First-principles data

GaN, Ce on the Ga site (Ce(Ga)), [defect] = 1×10²⁰ cm⁻³, q = +1, ignoring scattering from mobile carriers; PBEsol (partly with r2SCAN force constants) + T-matrix and Boltzmann transport (remark: the same calculation in r2SCAN missed its lab check on dopants that give free carriers; the defect's scattering is probably a little low); average phonon-defect scattering rate at 1 THz due to force-constant changes only 0.54 ns⁻¹; average phonon-defect scattering rate at 1.5 THz due to force-constant changes only 3.5 ns⁻¹; average phonon-defect scattering rate at 2 THz due to force-constant changes only 19 ns⁻¹; average phonon-defect scattering rate at 3 THz due to force-constant changes only 210 ns⁻¹; average phonon-defect scattering rate at 4 THz due to force-constant changes only 63 ns⁻¹; average phonon-defect scattering rate at 6 THz due to force-constant changes only 33 ns⁻¹
near-interfacial V_O in an amorphous La2O3/SiO2 bilayer, both layers amorphous, 1.2 Å into the amorphous SiO2 from interface 1, total charge 0, reaction: Si-Si + a free H atom → Si• + H-Si, or a bridge of H; r2SCAN+rVV10 (remark: one path at one site in one model; may include a change elsewhere in the stack; not checked against measurements); TS energy vs. the neutral site alone plus a free H atom -0.17 eV; final-state energy relative to the neutral site and a free H atom -1.42 eV
initially bare TiN(100), with N replaced by 2 O at 11.2 per nm², recoil ejection of O from the surface, oxygen at a depth of 0.08 Å from the slab's highest atom, attached through 2 O–Ti bonds, recoiling perpendicularly outward, 0 K, 0.71 nm² cell; r2SCAN+rVV10 on r2SCAN geometries (remark: not checked against measurements); unrelaxed binding energy of O (cost of removal as a neutral atom, all atoms fixed) 9.27 eV
monoclinic HfO2 (P21/c), Sn on Hf's site next to Y on Hf's site, in its lowest form at each charge; DD-r2SCAN (remark: the supercell may bias an open shell's anisotropy; not checked against measurements); strain derivative of the formation energy in charge state 0 under tensile biaxial strain in the (001) plane -104 meV/%; dE_f/dε (uniaxial stress ∥ [100], tensile ε > 0, q = 0) -35 meV/%
Ir(111)-(2×2) with 0.25 ML of O in fcc sites, surface Ir atom (bonded to 9 Ir, and to Cl of the adsorbate; 1.3 Å below the adsorbate-free surface's top heavy atom; one of 3 alike) beside reacted MoOCl4 (split into Cl3MoO (on Ir and O) and Cl (on Ir)), at a coverage of 0.98/nm²; r2SCAN+rVV10 (remark: other products may be lower); shortest Ir–Ir bond 2.63 Å; maximum bond distance r_max(Ir–Ir) 2.77 Å; length of the Ir-Cl bond to the adsorbed species 2.45 Å
Si(100)-(2×1), with one H on each dimer atom, reaction Si-H* + SiH2(NMe2)2 → Si-SiH2(NMe2)* + HNMe2 (ligand exchange on a hydrogen-ended surface), 1.18 nm² cell; RPBE//r2SCAN+rVV10 (remark: not checked against measurements; a higher saddle may lie on the way); E_act (adsorbed reactants → TS) 0.80 eV; TS energy relative to isolated reactants 1.30 eV; reverse barrier, transition-state energy minus that of an intermediate 0.19 eV
TiTaN2 (I41/amd), Na migration by the interstitial mechanism, an ordered alloy; r²SCAN (remark: not checked against measurements); migration barrier Em (∥ [100]) 0.99 eV; Em (3D) 1.11 eV; transition-state solution energy of Na, highest saddle, vs. elemental bulk Na 9.17 eV; ΔE (true interstitial − most stable form, on a host atom's site) 0.30 eV; migration barrier for purely interstitial diffusion, without occupying a host lattice site 0.78 eV
RhSi (Pnma), Au migration by the vacancy mechanism, on Si's site, paired with a vacancy of Si, axes b < a < c; r²SCAN (remark: not checked against measurements); impurity–vacancy binding energy (positive if attractive) 0.62 eV